DFT results

crystal; symmetry; system; theory; remark; surface energy [J/m2]
MgBeMn2Ga4Mo3O16; P3m1; (01-13) surface; DFT-r2SCAN; may be polar; 1.4
C40 NbGe2; -; (11-20) face; DFT-r2SCAN; -; 1.6